[r2SCAN+rVV10] Co_4 cluster on the clean ZrN(100) surface, energetically preferred flat adsorption geometry: minimum Co–Co distance within the cluster = 2.41 angstrom, distance to the nearest surface N atom = 1.92 angstrom, cluster charge by Bader (QTAIM) partitioning = -0.55 e, cluster net spin magnetic moment from Hirshfeld analysis = 6.8 μ_B, E_adh (vs. isolated cluster at its as-adsorbed geometry, positive if bound) = 7.61 eV
[harmonic transition-state theory on optB88-vdW//rev-vdW-DF2] reaction Mo((CH3)3CN)2(N(CH3)2)2* + O* → Mo((CH3)3CN)2(CH3NCH2)(N(CH3)2)* + OH* on Mo(110) precovered with 9.1 O per nm², lateral cell area: 1.75 nm² (remark: the same calculation in rev-vdW-DF2 missed its lab check on clean surfaces' barriers; the layer rearranges into a higher form than its reference, and a lower one may exist; may be too fast, as any rise to the separated fragments isn't counted): log10(k_f/s⁻¹) at 200 °C, per site at unit coverages = -1.4, log10(k_f/s⁻¹) at 300 °C, per site at unit coverages = 1.1, log10(k_f/s⁻¹) at 400 °C, per site at unit coverages = 2.8
[scalar-relativistic Hartree-Fock] an isolated pair of neutral He and La atoms, lowest electronic state found, classical scattering by the repulsive part of the potential, by centre-of-mass energy (remark: not checked against measurements): σ_m at 100 eV = 2.02 Å², σ_m at 300 eV = 1.01 Å², σ_m at 1000 eV = 0.396 Å², σ_m at 3000 eV = 0.149 Å²
[PBEsol on HSE06 geometries] non-crystalline ZrO2 layer over a non-crystalline Al2O3 underlayer, O vacancy (charge +2; 3.1 Å into the amorphous ZrO2 from the interface; nearest its centre are Zr at 2.3 Å, O at 2.4 Å and Zr at 2.5 Å) in a stack (remark: atoms' shifts narrowly missed their lab check; one small model of the interface; includes a wider rearrangement of the stack): initial-state O 1s core-level shift (CLS) in binding energy due to the defect for a single atom at 3.6 Å from its centre (higher in value of 2 inequivalent sites there) = 0.28 eV, defect-induced chemical shift of the oxygen 1s binding energy (initial state, one atom, lower-valued of 2 environments at 3.7 Å from the defect centre) = 0.23 eV, initial-state O 1s core-level shift (CLS) in binding energy due to the defect for a single atom at 3.7 Å from its centre (higher in value of 2 inequivalent sites there) = 0.38 eV, defect-induced initial-state ΔE_B(Al 2p) for one atom at a distance of 3.7 Å from the defect center = 0.26 eV, defect-induced initial-state ΔE_B(O 1s) for one atom at a distance of 3.8 Å from the defect center = 0.31 eV
[ωB97M-V//r2SCAN+rVV10] a-Si3N4 with an areal density of 4.3 per nm² for NH2 and 4.3 per nm² for NH, reaction N-H* + SiMe3(OMe) → N-SiMe3* + MeOH (SiMe3(OMe) = methoxytrimethylsilane), slab cell with a surface area of 1.16 nm² (remark: r2SCAN+rVV10 missed its lab check on barriers; a higher saddle may lie on the way; its edge-sharing tetrahedra may be unusually reactive; one patch of a glass that a learned potential made; the slab has a lower form): energy barrier with respect to the adsorbed state = 1.52 eV, saddle-point energy relative to the isolated reactants = 0.72 eV
[PBEsol ΔSCF on HSE06 geometries] Si3N4 on the polar faces of GaN, N atom (bonded to 3 Si at 1.64 to 1.80 Å; 2.9 Å from the defect's centre; 4.3 Å into the amorphous Si3N4 from the interface at the Ga face (0001) of GaN) at an N vacancy (charge +1; 5.1 Å into the amorphous Si3N4 from the interface at the Ga face (0001) of GaN) in a stack (remark: atoms' shifts narrowly missed their lab check; one small model of the interface; includes a wider rearrangement of the stack; atoms move off their sites; not converged with the cell's size): ΔE_B(N 1s) relative to the same atom in the defect-free system = 0.65 eV, N 1s binding-energy shift excluding final-state screening, vs. the same atom with no defect = 0.84 eV
[vdW-DF2] Ru(EtCp)2 adsorbed on Ru(0001), with a full layer of H in fcc hollows, adsorbed as the whole molecule, 0.99 per square nanometre (remark: not checked against measurements): adsorption energy E_ads (negative = exothermic) = -0.86 eV
[ωB97X-D3(BJ)] gaseous BFCl2⁻, doublet, anion of: dichlorofluoroborane: q_Hirshfeld(B) = -0.11 e, q_Hirshfeld(F) = -0.25 e, q_Hirshfeld per Cl atom = -0.32 e, Hirshfeld N_α − N_β for the B atom = 0.70, Hirshfeld N_α − N_β for the F atom = 0.08, unpaired spin population on each chlorine from Hirshfeld analysis = 0.11
[rev-vdW-DF2] sublimation of 1/2 Mo2Cl10(s) to MoCl5(g), molecular solid, orthorhombic Pnma, 4 formula units per unit cell (remark: this method missed its lab check on differences between like compounds; the crystal's electronic state is unsure): Δ_subE_ZPE = -2.5 kJ/mol
[ωB97M-V/C-PCM//B3LYP-D4] oxidative attack of aqueous H2O2 on the Ge–Si bond of the Ge(OSiH3)(SiH3)2-SiH3 cluster used to model SiGe below its native oxide, extra explicit H2O: 3, etchant: 1 mol/L, path: alternative to lowest found, mechanism: multistep oxidation (remark: this method missed its lab check; ωB97M-V's barriers for Ge and SiGe are far above those from measured etch rates): Gibbs free energy barrier at 25 °C (largest rise from the reactants or any preceding minimum) = 105.8 kJ/mol
[HSE] single Ti adatom on a freestanding 1T-HfS2 monolayer (remark: a charge is only barely stable; such values missed their lab check): (-/2-) charge transition level above the VBM = 2.45 eV, (-/2-) charge transition level below the CBM = -0.27 eV, defect level ε(-1/-2) with respect to the vacuum level = -4.61 eV
[ωB97X-D3(BJ)] gas-phase reaction Hf(CH3)2Cp2 + cyclo[CH2SiH2CH2SiH2] → Hf(CH2SiH2CH2SiH2CH3)(CH3)Cp2, second reactant: a molecular model of a carbosilane ring of two Si; surface modeled: a low-k organosilicate: Δ_rS(298 K, 1 bar) = -170.0 J/(mol K), ZPE contribution to the enthalpy of reaction = 8.8 kJ/mol
[LAK on r2SCAN geometries] a-InGaZnO4 obtained at a quenching rate of 3 K ps⁻¹, O atom (bonded to 2 Ga and 1 Zn; 3.98 Å from the defect) at interstitial H (charge -1; as H on metal; nearest metals Ga at 1.7 Å, Zn at 1.9 Å, Ga at 2.4 Å, Ga at 2.6 Å and Ga at 3.2 Å) (remark: such values missed their lab check; a learned potential made the glass; usually not the lowest form at this charge): C_Q(¹⁷O) = 4.40 MHz
[r2SCAN+rVV10] Si(100)-(2×1):Cl with one Cl on each dimer atom, etch step (*Si)2(*SiCl)SiCl → the surface without it + SiCl2(g) (SiCl2 leaving, with its neighbour's Cl), A = 1.18 nm² per surface cell (remark: this method missed its lab check on barriers; for the first to leave a perfect terrace): barrier height = 5.08 eV, reverse activation barrier relative to the adsorbed products = 0.08 eV
[r2SCAN+rVV10] B-Y co-doped wurtzite AlN with 8.33% B and 8.33% Y on the cation sites, σ = 0, monodomain, single SQS configuration, Al40B4Y4N48 (remark: this method missed its lab check): 33 component of the piezoelectric strain tensor d = 7.4 pm/V, 31 component of the piezoelectric strain tensor d = -2.9 pm/V, 15 component of the piezoelectric strain tensor d = -3.3 pm/V, film piezoelectric modulus d33,f under substrate clamping, along c = 5.24 pm/V
[r2SCAN+rVV10] anion-substituted rock-salt Al0.75Sc0.25N with O on 12.5% of the anion sublattice and compensating vacancies on 4.17% of the cation sublattice, 0 GPa, Al34Sc12N42O6 quasirandom supercell, single configuration: mean Bader net atomic charge on aluminum = 2.53 e, mean Bader net atomic charge on scandium = 1.91 e, mean Bader net atomic charge on nitrogen = -2.36 e, mean Bader net atomic charge on oxygen = -1.65 e
[rev-vdW-DF2] SiN(CH3)2* + H* → HN(CH3)2* + Si* on the silicon-terminated (110) surface of Mo3Si: N–Si distance in the transition state, breaking bond = 3.33 angstrom, N-H bond length in the transition state (forming bond) = 1.58 angstrom, magnitude of the TS imaginary frequency with the slab atoms held fixed = 1209 cm⁻¹, net atomic Bader charges summed over the adsorbate in the transition state = -0.74 e, ΔZPE‡ (forward) = -0.12 eV
[LC-ωPBE-D3(BJ)/SMD//B3LYP-D4] TaO(OH)2–OTaO(OH)2 + H3O⁺(aq) (Ta–O acid hydrolysis, Ta2O5 cluster model), hydrolysis in 1 M etchant with 2 extra explicit solvent waters (remark: this method missed its lab check; the metal has fewer neighbors than in many solids, so may react far more easily than its film; the metal may hold too few waters; ωB97M-V's barriers on metals are below measured ones; forms with a further bridge, which can be much lower, were left out): Gibbs free energy barrier at 25 °C (largest rise from the reactants or any preceding minimum) = 68.4 kJ/mol, log10 k (Eyring, per bond, k in s⁻¹, 25 °C, 1 M etchant) = 0.8
[ωB97M(2)//PBE0-D3(BJ)] the gas-phase reaction IrCp(C2Me2)(CO) → IrCp(C2Me2) + CO, C2Me2: 2-butyne (remark: not checked against measurements): enthalpy of bond dissociation at 298 K = 107.0 kJ/mol
[r2SCAN+rVV10//rev-vdW-DF2] elementary step Rh(CH3)F5* + * → RhF5* + CH3* on Rh(111) (remark: this method puts whole depositions too far uphill; the energy of spin polarization is rev-vdW-DF2's; the slab's lower magnetic state isn't used): reaction energy at infinite separation of the adsorbed species = -1.00 eV
[LDA on r2SCAN+rVV10 geometries] (001)-oriented polar orthorhombic Hf0.5Zr0.5O2 (space group Pca2_1) between short-circuited (110)-oriented molybdenum electrodes, 8 cation planes thick, ordered alloy, bcc Mo strained to fit the film, abrupt single-domain model, polarization counted from cubic fluorite, with 1/2 O removed for each outermost cation at its top interface, polarized toward the top interface (remark: not checked against measurements): top-interface n-type SBH change from its stoichiometric value = -0.37 eV
[ωB97X-D3(BJ)] gaseous PdS⁻, doublet, anion of: palladium monosulfide: zero-point energy correction = 0.025 eV, harmonic wavenumber (ω_e) = 397 cm⁻¹
[r2SCAN ΔSCF on r2SCAN+rVV10 geometries] pristine iridium (111) substrate, C atom (bonded to 3 H and C) of intact adsorbed Pt(MeCp)Me3, coverage 0.98 × 10¹⁴ cm⁻² (remark: not checked against measurements): core-level C 1s binding-energy shift (relative to C bonded to 3 H and C in gaseous Pt(MeCp)Me3, after adding the adsorbate-free surface's work function) = -0.58 eV, initial-state part of the C 1s shift (relative to C bonded to 3 H and C in gaseous Pt(MeCp)Me3, after adding the adsorbate-free surface's work function) = 1.44 eV, final-state (screening) part of the C 1s shift (relative to C bonded to 3 H and C in gaseous Pt(MeCp)Me3, after adding the adsorbate-free surface's work function) = -2.02 eV
[rev-vdW-DF2//r2SCAN+rVV10] chlorinated (-111) face of monoclinic-phase HfO2 with 2.3 singly coordinated and 6.9 bridging Cl ligands per nm², bis(cyclopentadienyl)ruthenium adsorbed, slab cell with a surface area of 1.31 nm² (remark: not checked against measurements; includes the strain of a crowded layer): ΔE_ads for the molecularly adsorbed state (negative = stable) = -0.45 eV